{"compound": "anatase TiO2", "system": "(001) in-plane biaxial strain of +3%", "expt.": "unstrained TiO2 (anatase, I41/amd): smallest direct gap = 3.5 eV", "method": "GW (G0W0 from PBEsol)", "theoretical smallest valence-to-conduction band gap at the same k-point [eV]": 3.861}